{"compound": "Mo2S3Se", "space_group": "P-3m1", "system": "P-3m1 order with 5% unlike pairs", "method": "GFN1-xTB (tight binding)", "remark": "doubtful: it relaxed to a cell whose proportions differ from the given one's by over 8%", "ΔE relative to the P3m1 configuration [meV/atom]": 5.343}
{"compound": "ordered InSe0.75S0.25", "space_group": "P-3m1", "system": "P-3m1 ordered phase, 0% dissimilar pairs", "method": "HSE06 hybrid DFT", "remark": "doubtful: it includes the strain energy of another functional's geometry", "ΔE relative to the P3m1 configuration [meV/atom]": -0.193}
{"compound": "ordered WS0.5Se1.5", "space_group": "P-6m2", "method": "r2SCAN+rVV10", "remark": "doubtful: it includes the strain energy of another functional's geometry", "ΔE relative to the P3m1 configuration [meV/atom]": 0.744}
{"compound": "ordered In0.5Ga0.5P", "space_group": "Cm", "method": "DFT-LDA", "remark": "doubtful: it includes the strain energy of another functional's geometry", "ΔE relative to the P3m1 configuration [meV/atom]": -7.649}
{"compound": "ordered MoS0.5Se1.5", "space_group": "P-6m2", "method": "PET-OMat-S+D3(BJ) (machine-learned potential)", "ΔE relative to the P3m1 configuration [meV/atom]": 2.318}
{"compound": "Al2NbTi3C2", "space_group": "P-3m1", "system": "P-3m1 ordered phase, 0% dissimilar pairs", "method": "SevenNet-l3i5 (machine-learned potential)", "ΔE relative to the P3m1 configuration [meV/atom]": 14.54}
{"compound": "ordered Mg0.5Zn0.5O", "space_group": "Pmn21", "method": "PBE0", "remark": "doubtful: it includes the strain energy of another functional's geometry", "ΔE relative to the P3m1 configuration [meV/atom]": -0.387}
{"compound": "Zn2SeTe", "space_group": "P1", "method": "r2SCAN meta-GGA", "remark": "doubtful: it includes the strain energy of another functional's geometry", "ΔE relative to the P3m1 configuration [meV/atom]": -5.156}